Computed values

With ωB97M-V/C-PCM//B3LYP-D4, we obtain for the wet-etch step in which aqueous H3O⁺ breaks the Si-Cl bond of Si(SiH3)3-Cl (a model cluster for silicon previously etched with a halogen) by acid hydrolysis (with 4 extra explicit water molecules and 1 M etchant, via an associative route) (remark: this method missed its lab check; probably too high, as the hydronium must stay beside the bond) a complexation free energy at 25 °C (reactant complex minus separated reactants) of 38.0 kJ/mol, a ΔG(INT) vs. separated reactants (adduct, 25 °C) of 54.5 kJ/mol, a ΔG(TS2, Si–Cl cleavage + 2 H transfers) vs. separated reactants at 25 °C of 68.5 kJ/mol and a relative Gibbs energy of the post-reaction complex (25 °C, separated reactants as zero) of 63.8 kJ/mol.

With HISS, we obtain for Hf on In's site next to interstitial F in InGaZnO4 in P2/m (with its cations ordered, on the In site with 6 O neighbours at a mean 2.19 Å, net spin 1 μB at charge +1 and 0 μB at charge 0, in a metastable form at charge 0) (remark: such barriers missed their lab check, and real ones can be far lower) a classical electron-capture energy barrier from the crossing of the configuration-coordinate curves, initial charge +1 of 0.02 eV, an Eb (Marcus), electron capture, q = +1 of 0.03 eV and an activation barrier for capture of a hole at charge 0, Marcus model of 0.00 eV.

Calculations on an O_P center in zinc blende GaP (trigonal C_3v center, charge q = 0) with r2SCAN yield a mean bond length d_O–Ga from the defect O to its 3 nearest Ga atoms (64-atom host supercell, 1×1×1 k-mesh) of 2.012 Å and a net spin magnetic moment of 1 μB.

Calculations on an O vacancy in amorphous In-Sn-Zn oxide (In:Sn:Zn = 3:1:2) (mean over sites) with HSE06 (relaxed in HSE06) (remark: a learned potential made the glass; probably too shallow; leaves out levels buried in the valence band, so may be too shallow; some of its traps are shallow in r2SCAN, and may ionise in a larger cell) yield an occupied Kohn-Sham defect level with respect to the conduction band edge, charge 0 of -1.01 eV.